Calculated properties

Crystal & System & Method & Length of the shortest adsorbate-to-surface Zr-Pd bond [angstrom] \\
\hline
Zr(NEtMe)4 adsorbed on bare Pd(111) & intact molecule, surface coverage 0.61 nm^-2 & rev-vdW-DF2 & 2.80 \\